DFT results

At the rev-vdW-DF2 level, CH3CH2I adsorbed on Rh(111) precovered with 1.9 (Cp) per nm² (1.57 nm² cell) (remark: this method missed its lab check on clean surfaces) shows a surface binding energy of the adsorbate, E$_{b}$ (negative if bound) of -1.13 eV.

According to r²SCAN+rVV10//rev-vdW-DF2, N$_{2}$H$_{4}$ on N(CH$_{3}$)$_{2}$-precovered Mo(110) (4.5 N(CH$_{3}$)$_{2}$/nm²) (1.12 nm² cell) (remark: the same calculation in rev-vdW-DF2 missed its lab check on clean surfaces; the layer rearranges into a higher form than its reference, and a lower one may exist) has a surface binding energy of the adsorbate, E$_{b}$ (negative if bound) of -0.77 eV and a ΔE$_{ads}$ relative to the clean surface (positive = weaker adsorption) of 1.10 eV.

At the r²SCAN+rVV10//rev-vdW-DF2 level, HCOOH on the (0001) face of ruthenium precovered by 1,3-cyclohexadiene at 1.9 per nm² (1.59 nm² cell, chd: 1,3-cyclohexadiene) (remark: the same calculation in rev-vdW-DF2 missed its lab check on clean surfaces) shows a surface binding energy of the adsorbate, E$_{b}$ (negative if bound) of -0.80 eV.

At the r²SCAN+rVV10 level, Cl$_{2}$ adsorbed on hydroxylated wurtzite ZnO(0001) with 5.6 bridging OH per nm² (coverage 0.92 per nm², intact) (remark: not checked against measurements; partly dissociated, with a bond stretched by over 18%; the slab has an unscreened polarization field; at best metastable, as a reacted form is lower in r2SCAN+rVV10; a bond of the surface opens) shows an adsorption energy, negative when adsorption is favourable of -1.21 eV.

At the r²SCAN+rVV10//rev-vdW-DF2 level, Al(N(CH3)2)2(iPr-amd) adsorbed on Al-terminated NiAl(100) (iPr-amd: N,N'-diisopropylacetamidinate) (remark: the same calculation in rev-vdW-DF2 missed its lab check) shows a surface binding energy of the adsorbate, E$_{b}$ (negative if bound) of -3.28 eV and a formation energy w.r.t. Al(s) + CH$_{4}$(g) + NH$_{3}$(g) + H$_{2}$(g) of 6.86 eV.

At the HSE06-D3//r²SCAN+rVV10 level, SiH(NMe2)3 adsorbed on bare In0.5Ga0.5As(110) (coverage 0.69 per nm², intact) (remark: the same calculation in r2SCAN+rVV10 missed its lab check; the alloy is an ordered stand-in) shows an adsorption energy, negative when adsorption is favourable of -1.22 eV.

At the ωB97M-V//r²SCAN+rVV10 level, SiH$_{3}$(NiPr$_{2}$)-adsorbed slab of hydroxylated β-Ga$_{2}$O$_{3}$(010) with 5.8 terminal OH and 5.8 bridging OH per nm² (coverage 0.73 per nm², intact) (remark: not checked against measurements) shows an adsorption energy, negative when adsorption is favourable of -0.91 eV.

At the RPBE-D3//r²SCAN+rVV10 level, NO adsorbed on a β-Si$_{3}$N$_{4}$(0001) surface terminated with 6.0 OH nm⁻² and 6.0 NH nm⁻² (coverage 0.67 per nm², intact) (remark: not checked against measurements; the surface is metastable, as it has a lower form) shows an adsorption energy, negative when adsorption is favourable of -0.17 eV.

According to rev-vdW-DF2//r²SCAN+rVV10, CoCp2 adsorbed on bare hexagonal La2O3(0001) (coverage 0.83 per nm², intact) (remark: not checked against measurements) has an adsorption energy, negative when adsorption is favourable of -0.62 eV.

According to rev-vdW-DF2//r²SCAN+rVV10, RuCp2 adsorbed on Ge(111), with one Cl on each top Ge atom (coverage 0.80 per nm², intact) (remark: not checked against measurements; the gap nearly closes, so it's sensitive to the cell and method) has an adsorption energy, negative when adsorption is favourable of -0.45 eV.

According to optB88-vdW//rev-vdW-DF2, Si$_{2}$Cl$_{6}$ adsorbed on Ni/Si-terminated NiSi(111) precovered with 1.9 dmap per nm² (1.54 nm² cell, dmap: 1-dimethylamino-2-propoxide) (remark: the same calculation in rev-vdW-DF2 missed its lab check on clean surfaces; the layer has a lower arrangement that the search missed) has a surface binding energy of the adsorbate, E$_{b}$ (negative if bound) of -0.80 eV.

At the RPBE-D3//r²SCAN+rVV10 level, SiH2I2 adsorbed on Si(111), with one Cl on each top Si atom (coverage 0.87 per nm², intact) (remark: not checked against measurements) shows an adsorption energy, negative when adsorption is favourable of -0.31 eV.

At the rev-vdW-DF2 level, CH$_{3}$ adsorbed on Al/Cu-terminated η2-CuAl(001) (axes b < c < a) (remark: this method missed its lab check) shows a surface binding energy of the adsorbate, E$_{b}$ (negative if bound) of -2.46 eV and a formation energy referenced to gas-phase CH$_{4}$ and H$_{2}$ of 0.00 eV.

At the optB88-vdW//rev-vdW-DF2 level, Al(CH$_{3}$)$_{2}$Cl on Al$_{3}$Sc(111) with mixed Al/Sc termination and a Me-amd precoverage of 2.5 per nm² (2.03 nm² cell, Me-amd: N,N'-dimethylacetamidinate) (remark: the same calculation in rev-vdW-DF2 missed its lab check on clean surfaces) shows a surface binding energy of the adsorbate, E$_{b}$ (negative if bound) of -1.36 eV.

According to HSE06-D3//r²SCAN+rVV10, CoCp2 adsorbed on bare MgO(100) (coverage 0.71 per nm², intact) (remark: not checked against measurements) has an adsorption energy, negative when adsorption is favourable of -0.74 eV.

According to rev-vdW-DF2, SiH$_{2}$(CH$_{3}$)$_{2}$_ads on tungsten (110) (remark: this method missed its lab check) has a surface binding energy of the adsorbate, E$_{b}$ (negative if bound) of -2.31 eV and a formation energy E$_{f}$ with respect to gaseous CH$_{4}$, SiH$_{4}$ and H$_{2}$ of -1.84 eV.

According to r²SCAN+rVV10, CoCp2 adsorbed on chlorinated rutile TiO2(110), with 2.6 terminal Cl and 2.6 bridging Cl per nm² (coverage 0.87 per nm², intact) (remark: not checked against measurements; a self-trapped state could be lower; the gap nearly closes, so it's sensitive to the cell and method; depends on the slab's thickness) has an adsorption energy, negative when adsorption is favourable of -2.19 eV.

At the rev-vdW-DF2 level, MeOH adsorbed on TiN(111), with a full layer of F in the places of the next N (coverage 1.08 per nm², intact) (remark: not checked against measurements; an idealized termination) shows an adsorption energy, negative when adsorption is favourable of -0.18 eV.

At the rev-vdW-DF2//r²SCAN+rVV10 level, EtOH adsorbed on bare GaP(110) (coverage 0.80 per nm², intact) (remark: the same calculation in r2SCAN+rVV10 missed its lab check) shows an adsorption energy, negative when adsorption is favourable of -1.03 eV.

At the RPBE//rev-vdW-DF2 level, SiH$_{3}$N(CH$_{3}$)$_{2}$ on Si-terminated TaSi$_{2}$(10$\bar{1}$2) with 11.8 preadsorbed Si atoms per nm² (1.53 nm² cell) (remark: the same calculation in rev-vdW-DF2 missed its lab check on clean surfaces) shows a surface binding energy of the adsorbate, E$_{b}$ (negative if bound) of -0.10 eV.

According to rev-vdW-DF2, atomic I adsorbed on Si-terminated NbSi2(10-12) precovered with 9.8 Si per nm² (1.53 nm² cell) (remark: this method missed its lab check on clean surfaces) has a surface binding energy of the adsorbate, E$_{b}$ (negative if bound) of -2.61 eV and a ΔE$_{ads}$ relative to the clean surface (positive = weaker adsorption) of 0.20 eV.

At the optB88-vdW//rev-vdW-DF2 level, Ti(N(CH3)2)2Cl2 adsorbed on Al-terminated γ-TiAl(110) precovered with 3.7 CH3CH(CH2)CH3 per nm² (1.37 nm² cell) (remark: the same calculation in rev-vdW-DF2 missed its lab check on clean surfaces; the surface itself rearranges; may include a further rebuilding of the surface) shows a surface binding energy of the adsorbate, E$_{b}$ (negative if bound) of -0.77 eV.

According to optB88-vdW//rev-vdW-DF2, AlH(CH$_{3}$)$_{2}$* on Al-terminated θ-CuAl$_{2}$(001) with 2.2 dmap/nm² (1.83 nm² cell, dmap: 1-dimethylamino-2-propoxide) (remark: the same calculation in rev-vdW-DF2 missed its lab check on clean surfaces; the layer rearranges into a higher form than its reference, and a lower one may exist) has a surface binding energy of the adsorbate, E$_{b}$ (negative if bound) of -1.51 eV.

At the optB88-vdW//rev-vdW-DF2 level, IrF6 adsorbed on Ir(211) precovered with 3.7 B per nm² (1.09 nm² cell) (remark: the same calculation in rev-vdW-DF2 missed its lab check on clean surfaces) shows a surface binding energy of the adsorbate, E$_{b}$ (negative if bound) of -4.44 eV.